Simulation summary

We ran HSE06 on TaVGa2 intermetallic (Amm2) (under biaxial strain of +0.8% in the (001) plane) and found that its calculated E_gap is 0.00 eV. When Cd2Zn3S2Se3 (Imm2) is calculated with v2-sregTM, the directionally averaged hole effective mass (harmonic mean) is 0.334 m₀.